Co3Fe (I4/mmm, tetragonal) by PET-OMat-S (machine-learned potential) → bulk modulus 183 GPa
SnSi5N8 (Pm, monoclinic), neutral N vacancy (site 4 of 8), 28-atom cell, μi = μi(pure element) by HSE → formation energy 1.8 eV
(110) NbRuO4 surface (I41md, tetragonal), 7.2 Å thin film by SevenNet-l3i5 (machine-learned potential) → surface energy 1.0 J/m2
TaPt3S4Se4 (P3m1), neutral Se vacancy (site 4 of 4), 36-atom cell by r²SCAN+D3(BJ) → mean outward shift of the defect site's first shell of neighbours -0.020 Å, largest shift of a host atom 0.126 Å